r2SCAN meta-GGA gives Ag4Au5 (#139) a mean Bader basin volume (Ag) of 15.7 Å³ and a mean Bader basin volume (Au) of 18.7 Å³. r2SCAN+U predicts that CoIn2TeO8 (#65) has a mean Bader basin volume (Co) of 7.8 Å³, a mean Bader basin volume (In) of 11.1 Å³, a mean Bader basin volume (Te) of 8.7 Å³ and a mean Bader basin volume (O) of 12.7 Å³. r2SCAN meta-GGA predicts that Pd8Au2In (C2/m) has a mean Bader basin volume (Pd) of 15.5 Å³, a mean Bader basin volume (Au) of 17.3 Å³ and a mean Bader basin volume (In) of 14.2 Å³. r2SCAN meta-GGA predicts that YbPd2Al3 (#191) has a mean Bader basin volume (Yb) of 16.3 Å³, a mean Bader basin volume (Pd) of 27.9 Å³ and a mean Bader basin volume (Al) of 11.2 Å³. r2SCAN meta-GGA predicts that NaV(NH3)O3 (P63) has a mean Bader basin volume (Na) of 8.4 Å³, a mean Bader basin volume (V) of 8.0 Å³, a mean Bader basin volume (O) of 18.5 Å³, a mean Bader basin volume (N) of 15.9 Å³ and a mean Bader basin volume (H) of 2.6 Å³. r2SCAN meta-GGA gives NaGdTiO4 (P4/nmm) a mean Bader basin volume (Na) of 9.0 Å³, a mean Bader basin volume (Gd) of 14.2 Å³, a mean Bader basin volume (Ti) of 7.0 Å³ and a mean Bader basin volume (O) of 14.4 Å³. r2SCAN meta-GGA gives Co2Zn2B (#127) a mean Bader basin volume (Co) of 11.2 Å³, a mean Bader basin volume (Zn) of 11.8 Å³ and a mean Bader basin volume (B) of 9.2 Å³. r2SCAN meta-GGA predicts that Ag2Se (Cmcm) has a mean Bader basin volume (Ag) of 21.6 Å³ and a mean Bader basin volume (Se) of 25.5 Å³. r2SCAN meta-GGA predicts that K2Na2Nd4Nb2O13 (#15) has a mean Bader basin volume (K) of 19.5 Å³, a mean Bader basin volume (Na) of 8.2 Å³, a mean Bader basin volume (Nd) of 16.9 Å³, a mean Bader basin volume (Nb) of 10.2 Å³ and a mean Bader basin volume (O) of 16.2 Å³. r2SCAN meta-GGA predicts that SrMg4AgZn2 (R-3m) has a mean Bader basin volume (Sr) of 23.9 Å³, a mean Bader basin volume (Mg) of 11.2 Å³, a mean Bader basin volume (Ag) of 36.6 Å³ and a mean Bader basin volume (Zn) of 39.4 Å³. r2SCAN meta-GGA predicts that La2CuZn16 (#160) has a mean Bader basin volume (La) of 22.2 Å³, a mean Bader basin volume (Cu) of 14.7 Å³ and a mean Bader basin volume (Zn) of 15.5 Å³. r2SCAN meta-GGA predicts that V5Zn2 (#139) has a mean Bader basin volume (V) of 13.3 Å³ and a mean Bader basin volume (Zn) of 15.6 Å³.